Calculated properties

Q: What does EAM (force field) give for the (100) surface of Ta3Ni4 [I4/mmm] (4.7 Å thin film)?
A: The surface energy is 2.19 J/m2.